Relaxed structures from a DFT study of these cases:
- the reaction In(NH2)* + F* + NH3(g) → In(NH2)2* + HF(g) at a top In atom (originally bonded to 3 O and 3 F) on fluorinated bixbyite In2O3(111), with 3.4 F per nm²
- the reaction In(NH2)2* + F* → In vacancy + InF(NH2)2(g) at a top In atom (originally bonded to 3 O and 3 F) on fluorinated bixbyite In2O3(111), with 3.4 F per nm²
- the reaction In* + 3 F* → In vacancy + InF3(g) at a top In atom (originally bonded to 3 O and 3 F) on fluorinated bixbyite In2O3(111), with 3.4 F per nm²
- the reaction In* + 3 F* + 2 NH3(g) → In vacancy + InF(NH2)2(g) + 2 HF(g) at a top In atom (originally bonded to 3 O and 3 F) on fluorinated bixbyite In2O3(111), with 3.4 F per nm²
- a top In atom (originally bonded to 3 O and 3 F) carrying 1 NH2 (the surface has 1 F fewer) on fluorinated bixbyite In2O3(111), with 3.4 F per nm²
- a top In atom (originally bonded to 3 O and 3 F) carrying 2 NH2 (the surface has 2 F fewer) on fluorinated bixbyite In2O3(111), with 3.4 F per nm²

They can include metastable forms and reference structures, such as a clean host or a free molecule. Learned potentials proposed many of the starting structures, and made any amorphous part.

A slab (10 F, 4 H, 48 In, 2 N and 66 O atoms), relaxed in r2SCAN+rVV10 with the first 43 atoms held:
130
Lattice="14.3236 0 0 -7.1618 12.4046 0 0 0 27.5" pbc="T T F"
F 4.151 0.143 6.001
F 12.12 3.526 6
F 5.206 8.733 6
F -0.077 6.39 6.285
F 1.662 9.144 6.285
F -1.592 9.274 6.285
O 3.451 6.006 6.653
O -3.689 6.41 6.653
O 0.23 12.391 6.653
O 8.844 3.03 6.839
O 5.36 3.228 6.839
O 7.274 6.145 6.839
O 10.521 0.148 6.889
O 2.026 3.216 6.889
O 8.93 9.039 6.889
In -1.907 5.341 7.19
In 3.485 8.084 7.189
In -1.586 11.382 7.19
In 3.672 1.929 7.34
In 7.034 1.99 7.258
In 10.812 2.217 7.339
In 9.079 5.097 7.258
In 5.366 5.315 7.258
In 6.993 8.256 7.339
In -0.003 8.269 7.433
In 1.715 5.209 7.535
In -3.512 8.311 7.535
In 1.789 11.287 7.535
In 0.351 2.24 7.654
In -5.401 10.977 7.653
In 5.042 11.591 7.654
O 1.878 0.639 7.798
O 12.827 1.309 7.797
O 6.772 10.455 7.797
O -0.246 4.362 8.107
O 3.502 10.012 8.106
O -3.265 10.432 8.107
O 5.278 0.785 8.201
O 11.001 4.179 8.202
O 5.2 7.438 8.201
O -1.668 7.31 8.318
O 1.661 7.307 8.317
O -0.001 10.191 8.318
O 7.327 2.24 9.329
O 5.454 4.934 9.328
O 8.722 5.22 9.334
O 10.566 1.844 9.541
O 3.472 2.333 9.544
O 7.446 8.22 9.542
O 1.94 4.879 9.702
O -3.913 8.29 9.711
O 1.964 11.646 9.71
O 0.301 2.025 9.837
O -5.564 11.137 9.843
O 5.253 11.645 9.833
In 2.039 0.863 10.175
In 5.445 1.3 10.193
In 12.55 1.346 10.185
In 10.5 4.057 10.209
In 5.571 7.03 10.189
In 6.873 10.19 10.166
In 0.003 4.146 10.304
In -3.596 10.324 10.317
In 3.566 10.352 10.316
In 7.173 4.13 10.365
In 8.78 1.204 10.481
In 3.82 4.206 10.463
In 1.791 6.923 10.469
In 8.896 6.994 10.487
In -2.065 7.4 10.473
In 0.268 10.493 10.474
O -0.295 6.262 10.776
O 1.897 9.028 10.791
O -1.616 9.549 10.79
O -1.922 3.414 10.918
O 5.148 9.002 10.858
O -3.243 12.378 10.879
O 6.888 0.057 11.142
O 10.826 5.943 11.139
O 3.768 6.404 11.135
O 5.604 3.043 11.378
O 8.89 3.318 11.379
O 7.005 6.027 11.386
O 12.715 0.982 12.303
O 7.067 10.456 12.316
O 1.661 0.882 12.369
O 9.174 0.816 12.477
O 0.272 3.942 12.489
O 3.323 4.044 12.462
O 9.025 7.526 12.488
O -3.897 10.276 12.552
O 3.682 10.624 12.557
O 1.487 6.962 12.817
O -1.872 7.641 12.813
O 0.381 10.2 12.819
In 3.607 0.003 12.994
In -0.353 6.035 12.959
In 2.112 9.078 12.973
In 5.349 9.235 12.976
In -1.766 9.699 12.972
In -1.689 3.067 13.081
In 7.367 0.008 13.334
In 3.48 6.009 13.325
In 10.648 6.356 13.334
In 7.127 12.346 13.345
In 1.886 2.897 13.439
In 10.864 0.196 13.517
In 8.976 2.971 13.461
In 5.256 3.159 13.46
In 7.272 6.256 13.471
In 8.726 9.297 13.533
O -2.01 5.067 13.744
O 3.768 8.08 13.764
O -1.745 11.635 13.758
O 7.075 2.119 13.866
O 8.961 5.064 13.876
O 5.452 5.216 13.883
O 3.69 1.833 14.016
O 10.893 2.328 13.996
O 6.862 8.24 14.025
F 0.091 2 14.386
F 2.184 4.728 14.647
F -4.096 8.066 14.682
F 1.873 11.914 14.679
N -5.887 11.106 14.753
N 5.384 12.031 14.785
H -5.047 11.469 15.2
H 5.264 11.167 15.31
H 12.653 0.349 15.496
H 7.828 10.882 15.538

A slab (10 F, 4 H, 48 In, 2 N and 66 O atoms), relaxed in r2SCAN+rVV10 with the first 43 atoms held:
130
Lattice="14.3236 0 0 -7.1618 12.4046 0 0 0 27.5" pbc="T T F"
F 4.151 0.143 6.001
F 12.12 3.526 6
F 5.206 8.733 6
F -0.077 6.39 6.285
F 1.662 9.144 6.285
F -1.592 9.274 6.285
O 3.451 6.006 6.653
O -3.689 6.41 6.653
O 0.23 12.391 6.653
O 8.844 3.03 6.839
O 5.36 3.228 6.839
O 7.274 6.145 6.839
O 10.521 0.148 6.889
O 2.026 3.216 6.889
O 8.93 9.039 6.889
In -1.907 5.341 7.19
In 3.485 8.084 7.189
In -1.586 11.382 7.19
In 3.672 1.929 7.34
In 7.034 1.99 7.258
In 10.812 2.217 7.339
In 9.079 5.097 7.258
In 5.366 5.315 7.258
In 6.993 8.256 7.339
In -0.003 8.269 7.433
In 1.715 5.209 7.535
In -3.512 8.311 7.535
In 1.789 11.287 7.535
In 0.351 2.24 7.654
In -5.401 10.977 7.653
In 5.042 11.591 7.654
O 1.878 0.639 7.798
O 12.827 1.309 7.797
O 6.772 10.455 7.797
O -0.246 4.362 8.107
O 3.502 10.012 8.106
O -3.265 10.432 8.107
O 5.278 0.785 8.201
O 11.001 4.179 8.202
O 5.2 7.438 8.201
O -1.668 7.31 8.318
O 1.661 7.307 8.317
O -0.001 10.191 8.318
O 7.321 2.226 9.331
O 5.467 4.949 9.332
O 8.723 5.207 9.335
O 10.56 1.824 9.539
O 3.481 2.34 9.533
O 7.463 8.22 9.576
O 1.944 4.892 9.702
O -3.922 8.282 9.722
O 1.962 11.637 9.707
O 0.291 2.044 9.81
O -5.577 11.147 9.839
O 5.256 11.644 9.834
In 2.042 0.889 10.195
In 5.404 1.268 10.222
In 12.561 1.344 10.178
In 10.489 3.997 10.189
In 5.594 7.039 10.194
In 6.878 10.208 10.159
In -0.004 4.154 10.296
In -3.596 10.351 10.318
In 3.564 10.351 10.309
In 7.172 4.112 10.36
In 8.762 1.184 10.484
In 3.829 4.215 10.45
In 1.797 6.93 10.472
In 8.913 6.971 10.51
In -2.065 7.407 10.458
In 0.262 10.478 10.475
O -0.304 6.279 10.779
O 1.901 9.035 10.795
O -1.619 9.525 10.792
O -1.927 3.402 10.926
O 5.174 9.029 10.857
O -3.286 12.384 10.979
O 6.881 0.038 11.13
O 10.854 5.893 11.076
O 3.787 6.443 11.13
O 5.606 3.041 11.372
O 8.887 3.301 11.388
O 7.05 6.03 11.387
O 1.585 1.047 12.281
O 12.707 0.956 12.292
O 3.334 4.098 12.44
O 7.104 10.492 12.375
O 9.156 0.781 12.483
O 0.275 3.982 12.458
O -3.952 10.176 12.47
O 9.148 7.388 12.605
O 3.673 10.62 12.55
O 1.484 6.981 12.798
O 0.341 10.177 12.816
O -1.941 7.599 12.878
In -0.34 6.039 12.96
In 2.086 9.088 12.986
In 5.309 9.241 12.972
In -1.827 9.683 12.967
In -1.657 3.016 13.08
In 10.69 6.091 13.209
In -3.739 12.348 13.192
In 3.493 6.031 13.322
In 8.639 9.261 13.329
In 0.153 12.373 13.329
In -0.002 0.019 13.365
In 1.892 2.947 13.393
In 10.866 0.17 13.527
In 8.96 2.873 13.461
In 5.239 3.139 13.454
In 7.286 6.177 13.481
O -1.806 11.61 13.731
O -1.96 5.002 13.774
O 3.742 8.095 13.788
O 7.048 2.072 13.866
O 8.97 4.965 13.895
O 5.461 5.197 13.887
O 6.84 8.186 13.871
O 3.662 1.898 14.019
O 10.9 2.296 13.99
F 0.027 2.106 14.381
F 2.159 4.79 14.614
N -5.391 11.936 14.625
F 1.864 11.861 14.656
N 5.426 12.032 14.78
F -4.785 9.214 15.125
H -5.271 11.077 15.17
H 1.825 0.286 15.308
H 5.384 11.162 15.307
H 12.668 0.348 15.497

A slab (10 F, 4 H, 48 In, 2 N and 66 O atoms), relaxed in r2SCAN+rVV10 with the first 43 atoms held:
130
Lattice="14.3236 0 0 -7.1618 12.4046 0 0 0 27.5" pbc="T T F"
F 4.151 0.143 6.001
F 12.12 3.526 6
F 5.206 8.733 6
F -0.077 6.39 6.285
F 1.662 9.144 6.285
F -1.592 9.274 6.285
O 3.451 6.006 6.653
O -3.689 6.41 6.653
O 0.23 12.391 6.653
O 8.844 3.03 6.839
O 5.36 3.228 6.839
O 7.274 6.145 6.839
O 10.521 0.148 6.889
O 2.026 3.216 6.889
O 8.93 9.039 6.889
In -1.907 5.341 7.19
In 3.485 8.084 7.189
In -1.586 11.382 7.19
In 3.672 1.929 7.34
In 7.034 1.99 7.258
In 10.812 2.217 7.339
In 9.079 5.097 7.258
In 5.366 5.315 7.258
In 6.993 8.256 7.339
In -0.003 8.269 7.433
In 1.715 5.209 7.535
In -3.512 8.311 7.535
In 1.789 11.287 7.535
In 0.351 2.24 7.654
In -5.401 10.977 7.653
In 5.042 11.591 7.654
O 1.878 0.639 7.798
O 12.827 1.309 7.797
O 6.772 10.455 7.797
O -0.246 4.362 8.107
O 3.502 10.012 8.106
O -3.265 10.432 8.107
O 5.278 0.785 8.201
O 11.001 4.179 8.202
O 5.2 7.438 8.201
O -1.668 7.31 8.318
O 1.661 7.307 8.317
O -0.001 10.191 8.318
O 7.318 2.22 9.333
O 5.445 4.932 9.322
O 8.708 5.179 9.323
O 10.565 1.835 9.543
O 3.476 2.325 9.54
O 7.451 8.217 9.546
O 1.941 4.885 9.7
O -3.917 8.295 9.71
O 1.972 11.642 9.71
O 0.293 2.04 9.817
O -5.571 11.141 9.845
O 5.266 11.643 9.84
In 2.039 0.882 10.199
In 5.406 1.259 10.222
In 12.558 1.349 10.183
In 10.5 4.027 10.207
In 5.571 7.033 10.19
In 6.885 10.198 10.158
In -0.003 4.156 10.3
In -3.59 10.348 10.317
In 3.577 10.354 10.318
In 7.153 4.1 10.363
In 8.905 6.951 10.422
In 8.771 1.195 10.486
In 3.819 4.204 10.453
In 1.792 6.931 10.469
In -2.067 7.404 10.466
In 0.273 10.486 10.474
O -0.291 6.281 10.775
O 1.913 9.038 10.796
O -1.618 9.547 10.79
O -1.921 3.408 10.925
O 5.19 9.024 10.881
O -3.285 12.371 10.987
O 6.887 0.043 11.137
O 10.853 5.918 11.104
O 3.768 6.436 11.13
O 5.59 3.025 11.377
O 8.884 3.31 11.384
O 6.982 5.999 11.37
O 1.598 1.023 12.303
O 12.703 0.977 12.3
O 3.327 4.089 12.446
O 9.019 7.375 12.431
O 7.141 10.472 12.383
O 9.166 0.802 12.485
O 0.264 3.986 12.475
O -3.944 10.185 12.521
O 3.701 10.627 12.564
O 1.487 6.991 12.819
O -1.9 7.635 12.823
O 0.372 10.195 12.82
In -0.351 6.053 12.958
In 2.116 9.092 12.982
In 5.358 9.251 12.997
In -1.784 9.699 12.968
In -1.684 3.067 13.088
In -3.725 12.353 13.191
In 14.313 0.013 13.35
In 3.488 6.03 13.32
In 10.653 6.3 13.307
In 8.713 9.187 13.312
In 0.172 12.4 13.331
In 1.883 2.948 13.407
In 10.87 0.191 13.527
In 8.97 2.934 13.463
In 5.236 3.148 13.458
In 7.279 6.197 13.451
O -1.791 11.622 13.742
O -2.003 5.066 13.756
O 3.784 8.095 13.776
O 7.061 2.103 13.865
O 8.971 5.025 13.897
O 5.455 5.213 13.887
O 3.657 1.893 14.033
O 10.897 2.316 14.002
O 6.914 8.235 13.98
F 0.039 2.09 14.387
F 2.173 4.782 14.629
F -4.225 8.139 14.629
N -5.393 11.888 14.643
F 1.875 11.89 14.668
N 5.433 12.038 14.78
H 1.828 0.266 15.296
H -5.349 11.081 15.265
H 5.371 11.173 15.313
H 12.689 0.359 15.49

A molecule (1 F, 4 H, 1 In and 2 N atoms), relaxed in r2SCAN+rVV10:
8
pbc="F F F"
In -0.238 -0.059 -0.246
F -1.503 -0.352 -1.722
N 0.705 -1.779 0.223
H 0.775 -2.402 -0.573
H 1.63 -1.679 0.621
N -0.588 1.722 0.635
H 0.212 2.16 1.072
H -0.993 2.389 -0.01
